Calculated properties

PBEsol on r²SCAN+rVV10 geometries run on 6-cation-layer unsupported (101) slab of anatase TiO₂ (space group I41/amd), bare 2×1 supercell of 39 Å² with 1 Ge substituting for Ti, dopants in cation layer 2 from the surface (remark: not checked against measurements) finished: solution energy (taking up rutile GeO2 and giving off rutile TiO2) = 0.301 eV per Ge, dopant-induced shift in the vacuum-level step ΔE_vac (dopant side minus far side) = -0.03 eV